Computed values

| Formula | Case | Method | Remark | Result |
|---|---|---|---|---|
| a-InGaZnO4 cooled at a rate of 3 × 10¹² K/s | O atom (bonded to 1 In, 1 Ga and 1 Zn; 2.79 Å from the defect) at an O vacancy holding two H (charge +2; as one H on metal and a hydroxyl; the missing O was bonded to 1 In, 1 Ga and 2 Zn; nearest metals Ga at 1.9 Å, Zn at 2.1 Å, Zn at 2.5 Å, In at 2.6 Å and Ga at 3.5 Å) | r²SCAN | not checked against measurements; a learned potential made the glass; includes a lasting rearrangement of the glass; without the cell's charged background, about 0.2 eV higher per unit of positive charge; with the core hole its sign may differ | O 1s binding energy shift without final-state effects, relative to the O average in the defect-free film -0.30 eV; initial-state ΔBE(O 1s) vs. the same atom without the defect -0.01 eV |
| slab model of the orthorhombic Pca21 ZrO2 (101) surface (free-standing, 8 cation layers) | polar axis along c, under +3% biaxial strain, clean surfaces | r2SCAN+rVV10 | not checked against measurements; it may have no barrier to the lower form; only metastable | E_vac at the face with positive polarisation charge referenced to E_vac at the face with negative polarisation charge -0.89 eV |
| silicon vacancy (V_Si) near the interface of SiO2 with (001)-oriented Si0.75Ge0.25 coherently strained to silicon | 0.6 Å into the Si0.75Ge0.25 from interface 2, at a site bonded to 2 O + 2 Si, Fermi level at the VBM of Si0.75Ge0.25, against Si | HSE | one site in one model; includes a wider rearrangement of the stack; not converged with the cell's size; not checked against measurements | ΔEf, charge state +1 2.34 eV; ΔEf, charge state 0 2.29 eV; ΔEf, charge state -1 3.89 eV; ΔEf, charge state -2 4.65 eV |
| methylated amorphous SiO2 (a model of SiOCH), with 2.8 Si-CH3 and 1.4 OH per nm² | reaction [C4H10O3P]* + Ru(tmm)(CO)3 → [C4H10O3P]Ru(tmm)(CO)2* + CO (Ru(tmm)(CO)3 = tricarbonyl(trimethylenemethane)ruthenium) at a full inhibitor layer of butylphosphonic acid (bound by BuPO3H2 + OH* → PC4H10O3* + H2O; 0.7 per nm²), 1.45 nm² cell, gas at 10 Pa | transition-state theory on HSE06-D3(BJ)//r2SCAN+rVV10 | not checked against measurements; an unconfirmed saddle; one patch of a glass that a learned potential made; the slab may have a lower form; with estimated vibrations | base-10 logarithm of the unimolecular rate constant from the adsorbed state in s⁻¹ at 250 °C -5.6 |
| the Σ75 (7-51)[11-2] symmetric tilt grain boundary in diamond-cubic Si | - | GGA-PBEsol | not checked against measurements | excess energy of the grain boundary per unit area 0.430 J/m^2 |
| adsorbed PH3 on bare Rh(111) | intact molecule, surface coverage 1.01 nm^-2 | r2SCAN+rVV10 in VASP | this method missed its lab check; at best metastable, as a reacted form is lower in r2SCAN+rVV10 | adsorption energy (negative if bound) -1.96 eV |
| aqueous-phase reaction of OH⁻ with SiH2(OH)-SiH2F (Si cluster model) that breaks the Si-Si bond | 3 additional explicit water molecules, 1 M etchant, associative mechanism | DLPNO-CCSD(T)/CBS//B3LYP-D4 plus ωB97M-V/SMD solvation | this method missed its lab check | free energy of activation ΔG_act (25 °C, max. rise from reactants or any prior minimum) 50.7 kJ/mol; log10(k_Eyring/s⁻¹) per bond at 25 °C with 1 mol/L etchant 3.9 |
| amorphous HfO2 with 5.0 Br per nm² put in place of OH, relative to a starting surface with 6.7 OH per nm² | reaction OH(surface) + 1/2 Br2(g) → Br(surface) + 1/2 O2(g) + 1/2 H2(g), cell area 1.20 nm² | HSE06//r2SCAN+rVV10 | not checked against measurements; a rebuilt layer, which a real surface needn't reach; one patch of a glass that a learned potential made | ΔEr averaged over coverage from 0 to this value 1.82 eV |
| β-Ga2O3 (010) surface without adsorbates | surface Ga atom (bonded to 3 O, and to O of the adsorbate; 0.1 Å above the adsorbate-free surface's top heavy atom) beside reacted acetylacetone (enol) (split into C5H7O2 (on Ga) and H (on O)), coverage = 0.73/nm2 | r2SCAN ΔSCF on r2SCAN+rVV10 geometries | its lab check passed, but had no case like this; the surface is metastable, as it has a lower form; its calibration, in a metal, may not carry over; other products may be lower | Ga 2p3/2 binding energy (referenced to the vacuum level of the adsorbate-free surface, calibrated to one measured line) 1123.82 eV |
| AbbA BccB-stacked parallel InSe bilayer | under +2% biaxial strain, stacking listed bottom to top, anions in uppercase | HSE06 on r2SCAN+rVV10 geometries | not checked against measurements | V_top − V_bottom (mean electrostatic potential at each layer's atoms) 11.1 mV |
| In-Ga-Zn oxide (amorphous, 1:1:4 metal atomic ratio) | O atom (bonded to 1 In and 3 Zn; 3.77 Å from the defect) at interstitial H (charge +1; as a hydroxyl; nearest metals Zn at 2.5 Å, In at 2.6 Å, Ga at 2.7 Å, In at 2.8 Å and Zn at 2.9 Å) | HSE06 on r2SCAN geometries | such values missed their lab check; a learned potential made the glass | ¹⁷O quadrupole coupling C_Q (eQV_zz/h) 4.06 MHz |
| Ca-Ti co-doped h-BN-like GaN (8.33% Ca, 8.33% Ti of cation sites), constrained to be planar | cell and ions relaxed to zero stress, single Ga40Ca4Ti4N48 SQS cell | r2SCAN+rVV10 | not checked against measurements | lattice constant a 3.381 angstrom; c-axis length 4.618 angstrom |